m-ZrO2 (010) slab in vacuum (P21/c, 6 cation layers), with 1 × (O replaced by 2 F) on each face per 27 Å² cell
functional: r2SCAN on r2SCAN+rVV10 geometries
remark: not checked against measurements
specific surface energy (mean of both faces, relative to the crystal and free HF and H2O at 0 K): 0.13 J m⁻²
relative energy ΔE with the bulk m-phase (P21/c) and isolated HF and H2O at 0 K as reference states: 37.1 meV per cation
E_sub per substitution of 2 F for one O on the pristine slab, using HF and producing H2O (negative when energetically favoured): -2.099 eV
vacuum-level difference ΔE_vac between the two sides (absolute value): 0.00 eV

slab model of the orthorhombic Pbcn Hf0.5Zr0.5O2 (001) surface (free-standing, 6 cation layers), indexed on a 5.0 × 5.7 × 5.2 Å cell, Hf and Zr in alternate planes, with 1 H2O taken up on each face per 28 Å² cell
functional: PBEsol on r2SCAN+rVV10 geometries
remark: the same calculation in r2SCAN+rVV10 missed its lab check
specific surface energy (mean of both faces, relative to the crystal and free H2O at 0 K): 0.62 J m⁻²
energy of adsorption on the initially bare film, per H2O (negative when energetically favoured): -1.716 eV

freestanding HfO2 membrane with (101) faces and 3 cation layers, derived from the tetragonal P42/nmc polymorph, indexed on a 3.6 × 3.6 × 5.2 Å cell, with 4 × (O replaced by 2 F) on each face per 45 Å² cell
functional: r2SCAN on r2SCAN+rVV10 geometries
remark: not checked against measurements; it may have no barrier to the lower form; only metastable
specific surface energy (mean of both faces, relative to the crystal and free HF and H2O at 0 K): -0.79 J m⁻²
relative energy ΔE with the bulk m-phase (P21/c) and isolated HF and H2O at 0 K as reference states: -218.6 meV per cation
E_sub per substitution of 2 F for one O on the pristine slab, using HF and producing H2O (negative when energetically favoured): -1.460 eV
vacuum-level difference ΔE_vac between the two sides (absolute value): 0.00 eV